Simulation summary

## aqueous cleavage of the Hf-O bond of Hf(OH)3-OZr(OH)3 (a cluster model of doped or mixed HfO2) by HF, pathway with the entering group first bound to the metal, at 1 M etchant with 3 more explicit waters
r2SCAN-D4/SMD//B3LYP-D4 results
remark: this method missed its lab check; includes the metal's uptake of water; the metal may hold too few waters; forms with a further bridge, which can be much lower, were left out
Gibbs free energy of the reactant complex relative to the separated reactants at 25 °C: -74.8 kJ mol⁻¹
ΔG of TS1 for Hf-F bond formation at 25 °C with respect to the separate reactants: -56.1 kJ mol⁻¹
Gibbs free energy of the intermediate (bond intact, new non-water ligand on the metal) relative to the separated reactants at 25 °C: -127.4 kJ mol⁻¹
ΔG of TS2 vs. separated reactants (Hf–O cleavage, 25 °C): -60.6 kJ mol⁻¹
free energy of the product complex with respect to the isolated reactants at 25 °C: -86.1 kJ mol⁻¹

## Si-N bond scission by aqueous H3PO4 in Si(OH)3-NH2 (a model cluster for Si3N4), 1 further explicit water, etchant at 1 mol/L, associative path
r2SCAN-D4/SMD//B3LYP-D4 results
remark: this method missed its lab check
Gibbs free energy of the reactant complex relative to the separated reactants at 25 °C: -25.6 kJ mol⁻¹
ΔG of TS1 for Si-O bond formation at 25 °C with respect to the separate reactants: -14.2 kJ mol⁻¹
G(adduct intermediate) − G(separated reactants) at 25 °C: -45.3 kJ mol⁻¹
relative Gibbs energy of TS2 (Si-N cleavage and H transfer, 25 °C, separated reactants = 0): -20.1 kJ mol⁻¹
free energy of the product complex with respect to the isolated reactants at 25 °C: -88.3 kJ mol⁻¹

## the aqueous cleavage of the Si-N bond of Si(OH)3-NHSiF3 (a cluster model of silicon nitride) by HF2⁻, 3 further explicit waters, etchant at 1 mol/L, associative path
ωB97M-V/C-PCM//B3LYP-D4 results
remark: this method missed its lab check
Gibbs free energy of the reactant complex relative to the separated reactants at 25 °C: 3.5 kJ mol⁻¹
Gibbs free energy of the first transition state (Si-F bond formation and H transfer) relative to the separated reactants at 25 °C: 76.8 kJ mol⁻¹
Gibbs free energy of the first intermediate (adduct) relative to the separated reactants at 25 °C: 13.1 kJ mol⁻¹
Gibbs energy ΔG at 25 °C of transition state 2 (2 hydrogen transfers) referenced to infinitely separated reactants: 28.7 kJ mol⁻¹
Gibbs free energy of the second intermediate (adduct) relative to the separated reactants at 25 °C: 14.4 kJ mol⁻¹
ΔG(TS3, 2 H transfers) vs. separated reactants at 25 °C: 50.4 kJ mol⁻¹

## aqueous-phase reaction of the F⁻ ion with the hydrogen-terminated Si10 cage that cleaves the Si(OH)2-Si bond at an edge site representing the (100) surface, associative pathway, 3 additional explicit waters, etchant concentration 1 mol/L
ωB97M-V/C-PCM//B3LYP-D4 results
remark: this method missed its lab check
Gibbs free energy of the reactant complex relative to the separated reactants at 25 °C: 9.9 kJ mol⁻¹
ΔG of TS1 for Si-F bond formation at 25 °C with respect to the separate reactants: 32.6 kJ mol⁻¹
Gibbs free energy of the first intermediate (adduct) relative to the separated reactants at 25 °C: 17.0 kJ mol⁻¹
Gibbs energy change from the separated reactants to transition state 2 (Si–Si bond scission) at 25 °C: 15.6 kJ mol⁻¹
free energy of intermediate 2, with the bond cleaved and a new group on the centre, relative to the isolated reactants at 25 °C: -3.7 kJ mol⁻¹
ΔG‡ for H transfer via TS3 measured from the separated reactants at 25 °C: 14.0 kJ mol⁻¹

## aqueous cleavage of the Sn-O bond of Sn(CH3)(OH)2-OSn(OH)2CH3 (a cluster model of a tin-oxo resist) by acid hydrolysis with H3O⁺, hydrolysis in 1 M etchant with 3 extra explicit solvent waters
LC-ωPBE-D3(BJ)/SMD//B3LYP-D4 results
remark: this method missed its lab check; includes the metal's uptake of water; the metal may hold too few waters; forms with a further bridge, which can be much lower, were left out
Gibbs free energy of the reactant complex relative to the separated reactants at 25 °C: -23.7 kJ mol⁻¹
free energy of the product complex with respect to the isolated reactants at 25 °C: -11.2 kJ mol⁻¹

## Si–N bond cleavage in Si(NH2)(OH)2-NH2 (silicon nitride cluster model) via acid hydrolysis with aqueous H3O⁺, associative pathway, 3 additional explicit waters, etchant concentration 1 mol/L
ωB97M-V/C-PCM//B3LYP-D4 results
remark: this method missed its lab check
Gibbs free energy of the reactant complex relative to the separated reactants at 25 °C: -26.8 kJ mol⁻¹
ΔG of TS1 for Si-O bond formation at 25 °C with respect to the separate reactants: -6.7 kJ mol⁻¹
Gibbs free energy of the first intermediate (adduct) relative to the separated reactants at 25 °C: -23.0 kJ mol⁻¹
Gibbs free energy of the second intermediate (adduct) relative to the separated reactants at 25 °C: -2.5 kJ mol⁻¹
ΔG(INT3, adduct) vs. separated reactants at 25 °C: -79.6 kJ mol⁻¹
relative Gibbs energy of TS4 (Si-N bond breaking, 25 °C, separated reactants set to zero): -52.0 kJ mol⁻¹

## the aqueous cleavage of the Si-C bond of SiF3-CH3 (a cluster model of a low-k organosilicate) by water, no further explicit waters, etchant at 1 mol/L, direct path with no adduct
ωB97M-V/C-PCM//B3LYP-D4 results
remark: this method missed its lab check
Gibbs free energy of the reactant complex relative to the separated reactants at 25 °C: 12.5 kJ mol⁻¹
Gibbs energy of the transition state relative to the separated reactants (Si-O forms, Si-C breaks and H transfer, 25 °C): 195.4 kJ/mol
free energy of the product complex with respect to the isolated reactants at 25 °C: -63.9 kJ mol⁻¹

## F⁻-mediated splitting of Si(CH3)(NH2)2-NHSiH3 (SiCN model cluster) at its Si–N bond under aqueous conditions, associative pathway, 3 additional explicit waters, etchant concentration 1 mol/L
ωB97M-V/SMD//B3LYP-D4 results
remark: this method missed its lab check
Gibbs free energy of the reactant complex relative to the separated reactants at 25 °C: 25.6 kJ mol⁻¹
ΔG of TS1 for Si-F bond formation at 25 °C with respect to the separate reactants: 70.3 kJ mol⁻¹
Gibbs free energy of the first intermediate (adduct) relative to the separated reactants at 25 °C: 57.3 kJ mol⁻¹
Gibbs free energy of the second transition state (H transfer) relative to the separated reactants at 25 °C: 91.3 kJ mol⁻¹
Gibbs free energy of the second intermediate (adduct) relative to the separated reactants at 25 °C: 79.6 kJ mol⁻¹
free energy of the product complex with respect to the isolated reactants at 25 °C: 56.9 kJ mol⁻¹